First-principles data

Ni2HfTiO6 (R3) by DFT (PBEsol) → largest spin moment on one atom 1.522 μB
(110)-oriented Fe2PtPd surface (Pmmm), 4.3 Å thick by vdW-DF → density of states within about 0.2 eV of the Fermi level 0.827 states/eV per atom, spin polarisation near the Fermi level -68.07 %, largest spin moment on one atom 3.063 μB
SnPt2S6 (P-31m) by PET-MAD-S 1.6+D3(BJ) (machine-learned potential) → volume 20.4 Å³/atom
FePd2Pt (Fmmm) by SevenNet-l3i5 (machine-learned potential) → volume 14.6 Å³/atom
(11-20)-oriented CuPt-ordered In0.5Ga0.5Sb surface, 4.5 Å thick by HSE06+D3(BJ) → ionization potential 5.20 eV
ZnSnO3 (zinc tin trioxide) (P2/c), substitutional aluminum on the tin site (Al_Sn), 12.5% Al-doped by DFT (PBE) → lattice constant a 7.994 Å, lattice constant b 5.265 Å, lattice constant c 5.405 Å, mean distance from the doped site to its 6 nearest neighbours 2.030 Å, change in volume per atom -2.801 %
Al2O3 (aluminum(III) oxide) (R-3), substitutional phosphorus on the oxygen site (P_O), 1 in every 24 substituted by DFT (PBE) → net spin moment of the cell 0.999 μB, largest spin moment on one atom 0.327 μB
(110)-oriented tetragonal silver gallium disulfide surface, 6.1 Å thick by DFT (LDA) → electron affinity 4.31 eV
(11-20)-oriented ordered Ge0.5SiSn0.5C surface (P3m1), 3.5 Å thick by DFT (LDA) → ionization potential 4.91 eV
ScYAlN3 (P3m1), Cd substituting for Y, 1 in 4 by DFT (PBE) (remark: doubtful: a missing or small moment may come from starting with too little spin, or none) → net spin moment of the cell 0.000 μB, largest spin moment on one atom 0.000 μB
ordered Sb2S0.5Se2.5, 2D slab by TPSS → electron affinity 4.83 eV
NaAg2SbS4 (I-42m), neutral sodium antisite on the antimony site (Na_Sb), 32-atom supercell by DFT (PBE) (remark: doubtful) → net spin moment of the cell 4 μB, largest spin moment on one atom 0.310 μB